First-principles data

Calculations on AgAu2Sb (No. 123) with DFT-HSE06 yield a B_0 of 104 GPa.
With mBEEF, we obtain for InHfS2 (No. 166) a computed energy gap of 0.00 eV.